First-principles data

compound & functional & remark & result \\
\hline
rhombohedral InSe (0001) on top of orthorhombic V$_2$MoO$_8$ (010) & r²SCAN+rVV10 & - & work of separation 0.35 J/m2; minimum distance across the interface d$_{min}$ 3.01 Å; interface dipole potential -0.87 eV \\
P4/nmm WO3(001) on P-3m1 La2O3(01-11) & r²SCAN+rVV10 & - & work of separation 0.36 J/m2; minimum distance across the interface d$_{min}$ 2.49 Å; interface dipole potential 1.04 eV \\
cubic YZn (110) on top of orthorhombic CaSc$_2$O$_4$ (101) & r²SCAN+rVV10 & this method failed a lab check: work of separation & work of separation 1.07 J/m2 \\
tetragonal TiAlN$_2$ (001) [rock salt (100)] on top of hexagonal InN (11$\bar{2}$0) & r²SCAN+rVV10 & this method failed a lab check: work of separation & work of separation 2.66 J/m2 \\
P6/mmm SrPd5(0001) on Fd-3m Ge(111) & r²SCAN+rVV10 & this method failed a lab check: work of separation & work of separation 2.89 J/m2 \\
P63/mmc Ti2AlN(0001) on R-3m Ca2Pt3O8(0001) & r²SCAN+rVV10 & this method failed a lab check: work of separation & work of separation 7.98 J/m2 \\
orthorhombic Sr$_2$Ta$_2$O$_7$ (010) on top of orthorhombic Ag$_2$SeO$_4$ (011) & r²SCAN+rVV10 & - & work of separation 0.81 J/m2; minimum distance across the interface d$_{min}$ 2.26 Å; interface dipole potential -0.61 eV \\
cubic TiPtGe (110) on top of SiC (110) (F$\bar{4}$3m) & r²SCAN+rVV10 & - & work of separation 3.27 J/m2; minimum distance across the interface d$_{min}$ 2.06 Å; interface dipole potential -0.67 eV \\
tetragonal TeO$_2$ (100) on top of cubic BaO (100) & r²SCAN+rVV10 & - & work of separation 0.89 J/m2; minimum distance across the interface d$_{min}$ 1.96 Å; interface dipole potential 1.26 eV \\
Pb (111) bonded to quartz-type GeO$_2$ (0001) & r²SCAN+rVV10 & this method failed a lab check: a work of adhesion's change between two substrates & work of separation 0.30 J/m2; adhesion work (no more than twice the surface energy of the metal) 0.30 J/m2; angle of contact 111 degrees \\
P4/nmm Bi2OS2(001) on R-3m YOF(0001) & r²SCAN+rVV10 & - & work of separation 0.31 J/m2; minimum distance across the interface d$_{min}$ 3.03 Å; interface dipole potential -0.01 eV \\
tetragonal CoPt (001) on top of tetragonal Cu$_2$CdSiTe$_4$ (001) & r²SCAN+rVV10 & this method failed a lab check: work of separation & work of separation 1.84 J/m2 \\